Simulation summary

- a-InGaZnO4 cooled at a rate of 270 × 10¹² K/s, O atom (bonded to 1 In, 1 Ga and 1 Zn; 1.46 Å from the defect) at interstitial H (charge +1; as a hydroxyl; nearest metals Zn at 2.4 Å, Zn at 2.5 Å, Zn at 2.6 Å, Ga at 2.6 Å and In at 2.6 Å): HSE06 on r2SCAN geometries (remark: such values missed their lab check; a learned potential made the glass) ¹⁷O QCC (C_Q) 3.98 MHz